| crystal | symmetry | case | method | remark | result |
|---|---|---|---|---|---|
| ordered GeSe₀.₂₅S₀.₇₅ | P1̄ | silicon-on-germanium substitution (Si(Ge)), an ordered alloy, on the 2i site with 3 S neighbours at a mean 2.44 Å | r²SCAN+rVV10 with HSE06 band edges | a charge may not be stable; a further charge may be stable | maximum stable charge state 2 e; lowest stable charge state 0.00 e |
| cubic yttrium oxide | - | phosphorus-on-oxygen substitution (P(O)) | DFT-HSE06 | not checked against measurements | maximum stable charge state 7 e |